At the r²SCAN level, Sr<sub>2</sub>Hf<sub>2</sub>Ta<sub>4</sub>N<sub>9</sub> [No. 12] shows a volume of 13.1 Å³/atom.